First-principles data

- NbTmSi (space group P4/nmm): r2SCAN (remark: 4f moments left out) net magnetic moment 0.21 μB per atom
- VZrSi (space group P4/nmm): r2SCAN (remark: the magnetic order is undecided) net magnetic moment 0.00 μB per atom
- AuSb (space group Pmma): r2SCAN+rVV10 net magnetic moment 0.00 μB per atom
- Al4Fe3Mn2 (space group P-3m1): r2SCAN net magnetic moment 1.50 μB per atom
- AlIn7P8 (space group F-43m): HSE06 net magnetic moment 0.00 μB per atom
- Y4As3Se (space group I4/mmm): r2SCAN+rVV10 net magnetic moment 0.00 μB per atom
- Zn3Ag2Ca (space group P6/mmm): r2SCAN net magnetic moment 0.00 μB per atom
- Ga3Fe3Mn2 (space group Pmmm): r2SCAN net magnetic moment 1.69 μB per atom
- PtSbTe (space group P213): r2SCAN+rVV10 net magnetic moment 0.00 μB per atom
- BiAsSe3 (space group R3m): rev-vdW-DF2 net magnetic moment 0.00 μB per atom
- cubic perovskite PaBaO3: r2SCAN net magnetic moment 0.00 μB per atom
- HgAs2 (space group I4122): r2SCAN+D4 net magnetic moment 0.00 μB per atom
- MnTl2GeTe4 (space group I-42m): r2SCAN net magnetic moment 0.00 μB per atom
- strontium thiogallate (SrGa2S4) (space group Fddd): r2SCAN net magnetic moment 0.00 μB per atom
- RhMnSm2O6 (space group P-1): HSE06 (remark: 4f moments left out) net magnetic moment 0.00 μB per atom
- Ti4N (space group P2/m): r2SCAN net magnetic moment 0.00 μB per atom
- Hg7In5 (space group C2/m): r2SCAN net magnetic moment 0.00 μB per atom
- CaNaBN2 (space group I-4m2): r2SCAN net magnetic moment 0.00 μB per atom
- Au2BaSiSe4 (space group C2221): r2SCAN+rVV10 net magnetic moment 0.00 μB per atom
- Pb15KSe16 (space group Im-3m): r2SCAN+rVV10 net magnetic moment 0.00 μB per atom
- ZnCu16Sr7O24 (space group Cm): r2SCAN+U net magnetic moment 0.00 μB per atom
- PN5S3F2 (space group R3m): r2SCAN+rVV10 net magnetic moment 0.00 μB per atom
- In2LaSe4 (space group R-3m): rev-vdW-DF2 net magnetic moment 0.00 μB per atom
- Cd3O2S (space group Cc): r2SCAN net magnetic moment 0.00 μB per atom